Calculated properties

- B11 TiAu, +2.4% uniaxial strain along [001], other dimensions held: r2SCAN mean NN distance 2.734 angstrom, smallest first-neighbour distance of titanium 2.734 angstrom, longest Ti–neighbour distance in the first coordination sphere 3.325 angstrom